Calculated properties

With DFT (r2SCAN), we obtain for ordered Na0.5Li0.5NbO3 (R3) a calculated bandgap of 3.61 eV.

Calculations on Mg3Al2N4 (C2/c) with HSE06@PBE yield a calculated bandgap of 3.90 eV.

Calculations on anatase HfO2 (I41/amd) with DFT-LDA yield a calculated bandgap of 4.25 eV. In experiments on HfO2 (monoclinic, P21/c), the band gap is 5.7 eV.

With hybrid DFT (HSE06), we obtain for In8P3As5 (Pm) a calculated bandgap of 0.72 eV.